formula; system; functional; remark; EB(Ga 2p3/2) (adsorbate-free surface E_vac = 0, calibrated to one experimental line) [eV]
hydroxylated (010) face of beta-Ga2O3 bearing 5.8 terminal and 5.8 bridging OH groups per square nanometer; "surface Ga atom (bonded to 4 O, and to N of the adsorbate; 1.9 Å below the adsorbate-free surface's top heavy atom) beside the adsorbed product of the step OH* + NH3 → NH2* + H2O, 0.73 nm⁻² coverage"; r²SCAN ΔSCF on r²SCAN+rVV10 geometries; "its lab check passed, but had no case like this; its calibration, in a metal, may not carry over; the product may have lower forms"; 1122.52